Calculated properties

Calculations on TiSiGe (#6) with r²SCAN yield a bulk modulus of 125 GPa.